Simulation summary

[DFT (r2SCAN)] A15 V3Pd: a = 4.781 Å, mass per unit volume = 7.879 g/cm³, average nearest-neighbour interatomic distance = 2.461 Å, shortest V–neighbor distance in the first coordination shell = 2.390 Å, longest V bond length in the first coordination shell = 2.928 Å; vs lab value: a = 4.816 Å (Cr3Si type)
[DFT (r2SCAN)] NiVO4 (Imma), -2.4% biaxial strain parallel to (001): a = 5.563 Å, length of lattice vector b = 5.973 Å, cell parameter along the c axis = 6.816 Å, mass per unit volume = 5.092 g/cm³, average nearest-neighbour interatomic distance = 1.758 Å, shortest Ni–neighbor distance in the first coordination shell = 1.828 Å
[DFT (PBEsol)] Zr5Zn (P4/mmm): a = 3.150 Å, cell parameter along the c axis = 12.63 Å, mass per unit volume = 6.913 g/cm³, average nearest-neighbour interatomic distance = 3.021 Å
[HSE06+D3] arsenic(III) chloride (R-3), at 6 gigapascals: a = 5.979 Å, cell parameter along the c axis = 17.41 Å, mass per unit volume = 3.351 g/cm³, average nearest-neighbour interatomic distance = 2.204 Å, shortest As–neighbor distance in the first coordination shell = 2.204 Å, longest As bond length in the first coordination shell = 2.204 Å
[HSE06+D3] C2N4O4Te3 (C2/c), ε_[100] = +1%, uniaxial: a = 14.48 Å, length of lattice vector b = 9.131 Å, cell parameter along the c axis = 9.209 Å, mass per unit volume = 3.553 g/cm³, average nearest-neighbour interatomic distance = 1.506 Å, shortest N–neighbor distance in the first coordination shell = 1.226 Å
[DFT (r2SCAN)] CeY3Rh4P4 (C2), +2% biaxial strain parallel to (001): a = 5.704 Å, length of lattice vector b = 14.59 Å, cell parameter along the c axis = 5.475 Å, mass per unit volume = 6.871 g/cm³, average nearest-neighbour interatomic distance = 2.553 Å, shortest Rh–neighbor distance in the first coordination shell = 2.334 Å
[DFT (PBEsol)] RbMgCrF6 (P312): a = 5.225 Å, cell parameter along the c axis = 6.047 Å, mass per unit volume = 3.203 g/cm³, average nearest-neighbour interatomic distance = 2.021 Å
[hybrid DFT (HSE06)] ordered In0.25Al0.75P0.5Sb0.25As0.25 (Cm), +2% biaxial strain parallel to (100): a = 13.40 Å, length of lattice vector b = 4.180 Å, cell parameter along the c axis = 7.260 Å, mass per unit volume = 3.771 g/cm³, average nearest-neighbour interatomic distance = 2.449 Å, shortest As–neighbor distance in the first coordination shell = 2.473 Å